Simulation summary

formula, space group, theory, remark, formation energy from the elements [eV per atom]
wurtz-stannite copper zinc silicon sulfide, -, LDA, doubtful: it includes the strain energy of another functional's geometry, -0.65
RuAgCu2, #156, r2SCAN, doubtful, 0.28
In2Ga3AlSb6, P-4m2, r2SCAN+D3(BJ), doubtful: it includes the strain energy of another functional's geometry, -0.19
TiAlCoCu2, #63, MACE-MPA-0 (machine-learned potential), -, -0.39
TaW2Mo, #71, r2SCAN, -, -0.12
Ti3Fe4Ga, #123, SOGGA, doubtful: it includes the strain energy of another functional's geometry, -0.43
Pt4In, #74, PBEsol, -, -0.23
Sc2TiZn6, #191, HSE06, doubtful: it includes the strain energy of another functional's geometry, -0.30
Cd3S2Se, #15, LAK, doubtful: it includes the strain energy of another functional's geometry, -0.74
Ni2BiS, Pmma, LDA, doubtful: it includes the strain energy of another functional's geometry, -0.29
Rb2PdSSe, #36, r2SCAN+D3(BJ)-ATM, -, -1.06
W5Ir4Ni, #123, r2SCAN, -, -0.20